| Formula | Symmetry | System | Method | Result |
|---|---|---|---|---|
| KSr₃Cu₃Si₅ | P3m1, no. 156 | - | r2SCAN+rVV10 | mean atomic volume 23.1 A^3/atom |
| Ca₇Zn₁₆SiSb₁₆ | C2/m, no. 12 | (201̄) facet | DFT (r2SCAN) | surface energy per unit area 0.45 J/m2 |
| HgSn₁₃Se₂₆ | P1̄, no. 2 | - | r2SCAN+rVV10 | crystallographic density Dx 5.86 g cm⁻³; energy relative to competing phases 24 meV/atom; cohesive energy Ec 3.31 eV atom⁻¹; D(EF) 0.14 per eV per atom |
| Mg₂IrSi | P6₃/mmc, no. 194 | - | DFT (r2SCAN) | mean atomic volume 16.6 A^3/atom |